1. epsilon-molybdenum trioxide: EV93 median energy of optical transitions 5.411 eV
2. ruthenium tetroxide (RuO4) [C2/c, no. 15], -0.75% uniaxial deformation along [100]: r2SCAN+D3(BJ) median energy of optical transitions 4.681 eV, strain energy 0.154 meV/atom, longitudinal stress in uniaxial tension (+) or compression (−) -0.219 GPa
3. Ba2MgMoO6 [Fm-3m]: GGA-PBEsol median energy of optical transitions 7.663 eV
4. Ge2Bi2S5 [P-3m1]: LDA median energy of optical transitions 2.567 eV
5. tetragonal cesium tin bromide, cell parameters taken from CsPbBr3: revM11 median energy of optical transitions 10.86 eV
6. AlBiSe [Pnma, no. 62], cell parameters taken from AlBiTe: r²SCAN median energy of optical transitions 3.962 eV
7. Mg2SiO4 [P-3m1]: LAK median energy of optical transitions 13.59 eV
8. Pb3Be3S2Se4 [Cm], +0.75% uniaxial strain along [010]: GGA-PBEsol median energy of optical transitions 4.098 eV, strain energy 0.243 meV/atom, longitudinal stress in uniaxial tension (+) or compression (−) 0.450 GPa
9. KAlSe2 [I4/mcm, no. 140], (001) plane strained biaxially by +1.2%: HSE06+BSE median energy of optical transitions 5.880 eV
10. AlB2P3 [P63mc]: MS-B86bl median energy of optical transitions 5.569 eV
11. K2LiRhF6 [Fm-3m, no. 225]: GGA-PBEsol median energy of optical transitions 11.29 eV
12. ordered ZnSe0.125Te0.875 [Pmm2, no. 25], sheared by +2.4% between the [100] and [001] axes: GGA-PBEsol median energy of optical transitions 4.455 eV, strain energy 1.614 meV/atom, σ_shear 0.798 GPa
13. Ag2AsOF5 [Imm2, no. 44], (001) plane strained biaxially by -1%: r²SCAN median energy of optical transitions 10.65 eV, strain energy 1.094 meV/atom, average in-plane stress (σ_xx + σ_yy)/2 (tensile > 0) -0.771 GPa
14. CaGa2Te4 [P-42m, no. 111]: GGA-PBEsol median energy of optical transitions 3.925 eV
15. AgAlGeS4 [I-4]: r²SCAN median energy of optical transitions 6.466 eV
16. Ba3In2O6 [I4/mmm]: vdW-DF2 median energy of optical transitions 6.094 eV
17. Bi2LaGaO6 [R3, no. 146]: r²SCAN median energy of optical transitions 6.512 eV
18. K3Ag3SbAs [R3m, no. 160], at p = 6 GPa: SOGGA11 median energy of optical transitions 2.775 eV
19. ordered Mg0.5Cd0.5Te [Amm2, no. 38], +3% uniaxial deformation along [010]: GGA-PBEsol median energy of optical transitions 4.389 eV, strain energy 2.022 meV/atom, longitudinal stress in uniaxial tension (+) or compression (−) 0.679 GPa
20. CsAlSe2 [Immm, no. 71], at p = 8 GPa: GGA-PBEsol median energy of optical transitions 6.096 eV
21. Mg2C3 [Pnnm], at 6 GPa: HSE06+BSE median energy of optical transitions 6.395 eV
22. wurtzite-stannite Cu2HgSiSe4: r²SCAN median energy of optical transitions 3.894 eV
23. Ag3P11 [Cm, no. 8], (100) plane strained biaxially by -1%: GGA-PBEsol median energy of optical transitions 3.510 eV, strain energy 1.599 meV/atom, average in-plane stress (σ_xx + σ_yy)/2 (tensile > 0) -1.234 GPa
24. Sr2TiPtO6 [Fm-3m, no. 225]: optB88-vdW median energy of optical transitions 4.962 eV